orthorhombic copper(I) perrhenate (Pnma, No. 62), (010) surface by r²SCAN+U+rVV10 → E_surf 0.4 J/m2